compound & space group & system & theory & remark & result \\
\hline
GaAg₉S₆ & P1 & holes & r²SCAN with spin–orbit coupling & The undoped crystal's own electrons and holes change the coefficient by 10 μV/K or more up to 10¹⁹ per cm³ at 600 K and up to 10²⁰ at 900 K, and the second set's often at heavier doping and lower temperature too. Those values, of which some even have their sign reversed, hang on the gap, and on giving electrons and holes the same relaxation time. r2SCAN usually makes a gap too narrow. HSE06 gives these bands a gap of 0.89 eV & highest power factor over relaxation time (300 K) 7.8 ×10¹⁰ W/(m K² s); highest power factor over relaxation time (600 K) 19 ×10¹⁰ W/(m K² s); highest power factor over relaxation time (900 K) 26 ×10¹⁰ W/(m K² s) \\
BiLaOSe₂ & P4/nmm & holes & r²SCAN with spin–orbit coupling & The undoped crystal's own electrons and holes change the coefficient by 10 μV/K or more up to 10¹⁹ per cm³ at 600 K and up to 10²⁰ at 900 K, and the second set's often at heavier doping and lower temperature too. Those values, of which some even have their sign reversed, hang on the gap, and on giving electrons and holes the same relaxation time. r2SCAN usually makes a gap too narrow. HSE06 gives these bands a gap of 0.44 eV & highest power factor over relaxation time (300 K) 12 ×10¹⁰ W/(m K² s); highest power factor over relaxation time (600 K) 34 ×10¹⁰ W/(m K² s); highest power factor over relaxation time (900 K) 56 ×10¹⁰ W/(m K² s) \\
Cu2CdGeTe2S2 & C2 & electrons & HSE06 with spin–orbit coupling & - & highest power factor over relaxation time (300 K) 4.0 ×10¹⁰ W/(m K² s); highest power factor over relaxation time (600 K) 13 ×10¹⁰ W/(m K² s); highest power factor over relaxation time (900 K) 22 ×10¹⁰ W/(m K² s) \\
iodine oxide trifluoride & P2₁2₁2₁ & holes & r²SCAN with spin–orbit coupling & - & highest power factor over relaxation time (300 K) 6.0 ×10¹⁰ W/(m K² s); highest power factor over relaxation time (600 K) 14 ×10¹⁰ W/(m K² s); highest power factor over relaxation time (900 K) 18 ×10¹⁰ W/(m K² s) \\
Bi₂Sr₄O & I4mm & CB electrons & r²SCAN with spin–orbit coupling & The undoped crystal's own electrons and holes change the coefficient by 10 μV/K or more up to 10¹⁸ per cm³ at 900 K, and the second set's often at heavier doping and lower temperature too. Those values hang on the gap, and on giving electrons and holes the same relaxation time. r2SCAN usually makes a gap too narrow. HSE06 gives these bands a gap of 0.88 eV & highest power factor over relaxation time (with a coefficient of at least 100 microvolt per K, 300 K) 2.5 ×10¹⁰ W/(m K² s); highest power factor over relaxation time (with a coefficient of at least 100 microvolt per K, 600 K) 8.2 ×10¹⁰ W/(m K² s); highest power factor over relaxation time (with a coefficient of at least 100 microvolt per K, 900 K) 24 ×10¹⁰ W/(m K² s) \\
Zn4SeS3 & P-43m & electrons & HSE06 with spin–orbit coupling & - & highest power factor over relaxation time (300 K) 1.8 ×10¹⁰ W/(m K² s); highest power factor over relaxation time (600 K) 4.8 ×10¹⁰ W/(m K² s); highest power factor over relaxation time (900 K) 8.6 ×10¹⁰ W/(m K² s) \\
BaSrAg2As2 & P-3m1 & holes & HSE06 with spin–orbit coupling & - & highest power factor over relaxation time (300 K) 3.6 ×10¹⁰ W/(m K² s); highest power factor over relaxation time (600 K) 12 ×10¹⁰ W/(m K² s); highest power factor over relaxation time (900 K) 22 ×10¹⁰ W/(m K² s) \\
monoclinic scandium oxyfluoride & P2₁/c & CB electrons & HSE06 with spin–orbit coupling & - & highest power factor over relaxation time (300 K) 17 ×10¹⁰ W/(m K² s); highest power factor over relaxation time (600 K) 32 ×10¹⁰ W/(m K² s); highest power factor over relaxation time (900 K) 36 ×10¹⁰ W/(m K² s) \\
thallium pentaphosphide & Pmc2₁ & CB electrons & HSE06 with spin–orbit coupling & - & highest power factor over relaxation time (300 K) 8.2 ×10¹⁰ W/(m K² s); highest power factor over relaxation time (600 K) 19 ×10¹⁰ W/(m K² s); highest power factor over relaxation time (900 K) 26 ×10¹⁰ W/(m K² s) \\
rubidium tetraperoxotantalate & I4̄2m & CB electrons & r²SCAN with spin–orbit coupling & - & highest power factor over relaxation time (300 K) 11 ×10¹⁰ W/(m K² s); highest power factor over relaxation time (600 K) 22 ×10¹⁰ W/(m K² s); highest power factor over relaxation time (900 K) 27 ×10¹⁰ W/(m K² s) \\
copper zinc silicon sulfide & Pmn2₁ & holes & r²SCAN with spin–orbit coupling & - & highest power factor over relaxation time (300 K) 7.1 ×10¹⁰ W/(m K² s); highest power factor over relaxation time (600 K) 24 ×10¹⁰ W/(m K² s); highest power factor over relaxation time (900 K) 38 ×10¹⁰ W/(m K² s) \\
TiZrBa₂S₆ & R3̄m & holes & r²SCAN with spin–orbit coupling & The undoped crystal's own electrons and holes change the coefficient by 10 μV/K or more up to 10¹⁸ per cm³ at 300 K, up to 10¹⁹ at 600 K and up to 10²⁰ at 900 K, and the second set's often at heavier doping and lower temperature too. Those values, of which some even have their sign reversed, hang on the gap, and on giving electrons and holes the same relaxation time. r2SCAN usually makes a gap too narrow. HSE06 gives these bands a gap of 0.64 eV & highest power factor over relaxation time (with a coefficient of at least 100 microvolt per K, 300 K) 4.7 ×10¹⁰ W/(m K² s) \\
SnAuAs & C2 & CB electrons & r²SCAN with spin–orbit coupling & The undoped crystal's own electrons and holes change the coefficient by 10 μV/K or more up to 10¹⁹ per cm³ at 300 K, up to 10²⁰ at 600 K and up to 10²⁰ at 900 K, and the second set's often at heavier doping and lower temperature too. Those values hang on the gap, and on giving electrons and holes the same relaxation time. r2SCAN usually makes a gap too narrow. HSE06 gives these bands a gap of 0.14 eV & highest power factor over relaxation time (with a coefficient of at least 100 microvolt per K, 300 K) 21 ×10¹⁰ W/(m K² s) \\
Na3AlAs2 & Ibam & electrons & HSE06 with spin–orbit coupling & - & highest power factor over relaxation time (300 K) 5.1 ×10¹⁰ W/(m K² s); highest power factor over relaxation time (600 K) 18 ×10¹⁰ W/(m K² s); highest power factor over relaxation time (900 K) 35 ×10¹⁰ W/(m K² s) \\
PbFCl-type calcium hydride bromide & - & CB electrons & r²SCAN with spin–orbit coupling & - & highest power factor over relaxation time (with a coefficient of at least 100 microvolt per K, 300 K) 5.7 ×10¹⁰ W/(m K² s); highest power factor over relaxation time (with a coefficient of at least 100 microvolt per K, 600 K) 25 ×10¹⁰ W/(m K² s) \\
Li2SiF6 & P321 & electrons & HSE06 with spin–orbit coupling & - & highest power factor over relaxation time (300 K) 3.4 ×10¹⁰ W/(m K² s); highest power factor over relaxation time (600 K) 9.8 ×10¹⁰ W/(m K² s); highest power factor over relaxation time (900 K) 19 ×10¹⁰ W/(m K² s) \\